According to MVS, Cu3HgTe4 (P-43m, No. 215) has a near-Fermi-level density of states (DOS, window half-width ≈ 0.2 eV) of 0.591 states/eV per atom.
According to r2SCAN, AgIn3As2Te2 (P-4m2, No. 115) has a formation enthalpy of -0.37 eV atom⁻¹.
According to PBEsol, Ir3Zn2 (R-3m, No. 166) has a near-Fermi-level density of states (DOS, window half-width ≈ 0.2 eV) of 0.634 states/eV per atom.
According to EAM (force field), Fe3Pt2PdNi6 (Pmm2, No. 25) has an average volume per atom of 11.8 Å³ per atom.